Crystal	Case	Functional	Remark	Result
a-InGaZnO$_{4}$ cooled at a rate of 3 × 10¹² K/s	O atom (neighbours Ga at 1.84 Å (which has 4 O), Zn at 1.94 Å (4 O), In at 2.14 Å (6 O); 3.08 Å from the defect) at an O vacancy (charge +2; the missing O was bonded to 1 Ga and 2 Zn; nearest metals Ga at 2.0 Å, Zn at 2.1 Å, Zn at 2.7 Å, Ga at 3.1 Å and Ga at 3.1 Å), 1 eV broadening, energy scale calibrated to ZnO's measured peak	r2SCAN with a full core hole	such values missed their lab check; a learned potential made the glass; the structure isn't a minimum in HSE06; includes a lasting rearrangement of the glass	rising-edge energy at 0.25 Mb in the O K-edge absorption spectrum 532.10 eV; centre of gravity of the oxygen K-edge X-ray absorption spectrum over 528–548 eV 538.49 eV; O K-edge XAS peak position (1st of 3 peaks) 534.5 eV; energy of the 2nd of 3 peaks in the O K-edge XANES 541.8 eV; O K-edge XAS peak energy E$_{peak}$ (3rd of 3) 546.8 eV
amorphous oxide of In and Zn in the atomic ratio 1:3	O atom (neighbours Zn at 1.99 Å (which has 4 O), Zn at 2.04 Å (5 O), Zn at 2.05 Å (5 O), In at 2.14 Å (5 O); 3.56 Å from the defect) at an O vacancy (charge 0; the missing O was bonded to 2 In and 2 Zn; nearest metals In at 1.7 Å, Zn at 2.3 Å, In at 2.5 Å, Zn at 2.6 Å and Zn at 3.1 Å), 1 eV broadening, energy scale calibrated to ZnO's measured peak	LAK with a full core hole on r2SCAN geometries	such values missed their lab check; a learned potential made the glass; it may ionize in a larger cell; includes a lasting rearrangement of the glass	rising-edge energy at 0.25 Mb in the O K-edge absorption spectrum 531.51 eV; centre of gravity of the oxygen K-edge X-ray absorption spectrum over 528–548 eV 538.38 eV; O K-edge XAS peak position (1st of 2 peaks) 536.9 eV; energy of the 2nd of 2 peaks in the O K-edge XANES 542.6 eV
amorphous oxide of In and Ga in the atomic ratio 3:1	O atom (neighbours In at 2.12 Å (which has 5 O), In at 2.13 Å (5 O), In at 2.21 Å (5 O), In at 2.44 Å (6 O); 1.59 Å from the defect) at an O vacancy (charge +2; the missing O was bonded to 3 In; nearest metals In at 2.3 Å, In at 2.4 Å, In at 2.5 Å, In at 2.8 Å and Ga at 3.7 Å), 1 eV broadening, energy scale calibrated to ZnO's measured peak	r2SCAN with a full core hole	such values missed their lab check; a learned potential made the glass	rising-edge energy at 0.25 Mb in the O K-edge absorption spectrum 531.59 eV; centre of gravity of the oxygen K-edge X-ray absorption spectrum over 528–548 eV 538.33 eV; O K-edge XAS peak position (1st of 5 peaks) 533.3 eV; energy of the 2nd of 5 peaks in the O K-edge XANES 539.5 eV; O K-edge XAS peak energy E$_{peak}$ (3rd of 5) 542.3 eV; O K-edge NEXAFS peak position (4th of 5) 544.4 eV
a-In–Ga–Zn–O with cation ratio In:Ga:Zn = 10:1:1	O atom (neighbours In at 2.07 Å (which has 5 O), In at 2.15 Å (6 O), In at 2.19 Å (6 O)), defect-free, quenched sample 2, 1 eV broadening, energy scale calibrated to ZnO's measured peak	r2SCAN with half a core hole	such values missed their lab check; a learned potential made the glass	rising-edge energy at 0.25 Mb in the O K-edge absorption spectrum 530.87 eV; centre of gravity of the oxygen K-edge X-ray absorption spectrum over 528–548 eV 538.23 eV; O K-edge XAS peak position (1st of 3 peaks) 533.6 eV; energy of the 2nd of 3 peaks in the O K-edge XANES 539.0 eV; O K-edge XAS peak energy E$_{peak}$ (3rd of 3) 541.3 eV
amorphous In-Ga-Zn oxide (In:Ga:Zn = 2:1:1)	O atom (neighbours Ga at 1.92 Å (which has 5 O), In at 2.02 Å (5 O), In at 2.03 Å (6 O); 3.75 Å from the defect) at an O vacancy (charge 0; the missing O was bonded to 2 In, 1 Ga and 1 Zn; nearest metals Zn at 1.4 Å, In at 2.3 Å, In at 2.4 Å, Ga at 2.4 Å and Zn at 3.5 Å), 1 eV broadening, energy scale calibrated to ZnO's measured peak	LAK with a full core hole on r2SCAN geometries	such values missed their lab check; a learned potential made the glass; it may ionize in a larger cell	rising-edge energy at 0.25 Mb in the O K-edge absorption spectrum 531.86 eV; centre of gravity of the oxygen K-edge X-ray absorption spectrum over 528–548 eV 539.03 eV; O K-edge XAS peak position (1st of 4 peaks) 534.4 eV; energy of the 2nd of 4 peaks in the O K-edge XANES 539.8 eV; O K-edge XAS peak energy E$_{peak}$ (3rd of 4) 544.7 eV; O K-edge NEXAFS peak position (4th of 4) 547.1 eV
amorphous Ga$_{2}$O$_{3}$ (a-Ga$_{2}$O$_{3}$)	O atom (neighbours Ga at 1.87 Å (which has 4 O), Ga at 1.88 Å (5 O), Ga at 1.89 Å (4 O); 2.4 Å from the defect) at an O vacancy (charge 0; the missing O was bonded to 4 Ga; nearest metals Ga at 1.5 Å, Ga at 1.8 Å, Ga at 2.3 Å, Ga at 2.3 Å and Ga at 3.4 Å), 1 eV broadening, energy scale calibrated to ZnO's measured peak	LAK with a full core hole on r2SCAN geometries	such values missed their lab check; a learned potential made the glass	rising-edge energy at 0.25 Mb in the O K-edge absorption spectrum 532.95 eV; centre of gravity of the oxygen K-edge X-ray absorption spectrum over 528–548 eV 539.01 eV; O K-edge XAS peak position (1st of 3 peaks) 534.4 eV; energy of the 2nd of 3 peaks in the O K-edge XANES 536.5 eV; O K-edge XAS peak energy E$_{peak}$ (3rd of 3) 544.4 eV
a-In–Ga–Zn–O with cation ratio In:Ga:Zn = 1:1:4	O atom (neighbours Zn at 2.08 Å (which has 4 O), Zn at 2.12 Å (5 O), In at 2.15 Å (6 O), In at 2.18 Å (6 O)), defect-free, quenched sample 2, 1 eV broadening, energy scale calibrated to ZnO's measured peak	LAK with a full core hole on r2SCAN geometries	such values missed their lab check; a learned potential made the glass	rising-edge energy at 0.25 Mb in the O K-edge absorption spectrum 531.43 eV; centre of gravity of the oxygen K-edge X-ray absorption spectrum over 528–548 eV 538.20 eV; O K-edge XAS peak position (1st of 3 peaks) 533.4 eV; energy of the 2nd of 3 peaks in the O K-edge XANES 537.5 eV; O K-edge XAS peak energy E$_{peak}$ (3rd of 3) 540.0 eV
a-In–Ga–Zn–O with cation ratio In:Ga:Zn = 2:1:2	O atom (neighbours Zn at 1.91 Å (which has 4 O), In at 2.14 Å (5 O), In at 2.21 Å (6 O), Zn at 2.24 Å (5 O)), defect-free, quenched sample 2, 1 eV broadening, energy scale calibrated to ZnO's measured peak	r2SCAN with half a core hole	such values missed their lab check; a learned potential made the glass	rising-edge energy at 0.25 Mb in the O K-edge absorption spectrum 531.43 eV; centre of gravity of the oxygen K-edge X-ray absorption spectrum over 528–548 eV 538.55 eV; O K-edge XAS peak position (1st of 2 peaks) 534.1 eV; energy of the 2nd of 2 peaks in the O K-edge XANES 536.9 eV
a-In–Ga–Zn–O with cation ratio In:Ga:Zn = 3:1:2	O atom (neighbours Zn at 2.02 Å (which has 4 O), Ga at 2.10 Å (5 O), In at 2.22 Å (6 O), In at 2.24 Å (6 O)), defect-free, quenched sample 2, 1 eV broadening, energy scale calibrated to ZnO's measured peak	r2SCAN with a full core hole	such values missed their lab check; a learned potential made the glass	rising-edge energy at 0.25 Mb in the O K-edge absorption spectrum 531.83 eV; centre of gravity of the oxygen K-edge X-ray absorption spectrum over 528–548 eV 538.11 eV; O K-edge XAS peak position (1st of 3 peaks) 533.5 eV; energy of the 2nd of 3 peaks in the O K-edge XANES 537.2 eV; O K-edge XAS peak energy E$_{peak}$ (3rd of 3) 540.5 eV